PBEsol on r2SCAN geometries predicts that Na solute in RuTi in Pm-3m (rich limits from the elemental reference phases or the onset of spontaneous vacancy formation, neglecting secondary compound phases) (remark: the same calculation in r2SCAN missed its lab check; may not be converged with the cell's size; this route is in doubt) has an equilibrium activation energy Q for diffusion via Ti vacancies in the Ru-rich limit, measured from its lowest-energy site of 5.22 eV and a Ti-rich equilibrium activation enthalpy of diffusion via V_Ti, with its most stable site as the zero of energy of 7.63 eV.
PBEsol on r2SCAN geometries gives Y solute in titanium disilicide in Cmcm (rich limits from the elemental reference phases or the onset of spontaneous vacancy formation, neglecting secondary compound phases) (remark: the same calculation in r2SCAN missed its lab check; this route is in doubt) a Ti-rich equilibrium activation enthalpy of diffusion via V_Ti, with its most stable site as the zero of energy of 8.69 eV and an equilibrium activation energy Q for diffusion via Ti vacancies in the Si-rich limit, measured from its lowest-energy site of 6.67 eV.
RPBE on r2SCAN geometries gives dissolved Bi in TiC in Fm-3m (rich limits set by the pure elements or spontaneous vacancies, ignoring other compounds) (remark: the same calculation in r2SCAN missed its lab check; this route is in doubt) a Ti-rich equilibrium activation enthalpy of diffusion via V_Ti, with its most stable site as the zero of energy of 7.04 eV and an equilibrium activation energy Q for diffusion via Ti vacancies in the C-rich limit, measured from its lowest-energy site of 5.94 eV.